Simulation summary

According to DFT (r2SCAN), In3AlGa2N5As in Cm has an average bond length from Ga to its 3 closest atoms of 2.057 Å and an average bond length from Al to its 3 closest atoms of 1.991 Å. At the DFT (r2SCAN) level, Ga3AlBa6Ge2Si2 in P1 shows an average bond length from Ga to its 3 closest atoms of 2.540 Å.